| formula | space group | case | method | root-mean-square displacement of Ge along one axis at 0 K by r2SCAN+U [Å] | root-mean-square displacement of Ge along one axis at 298 K by r2SCAN+U [Å] |
|---|---|---|---|---|---|
| Mn2Ge3O8 | R-3m, No. 166 | element: Ge | harmonic phonons (r²SCAN+U+rVV10, with PBEsol+U's Born charges) | 0.0333 | 0.059 |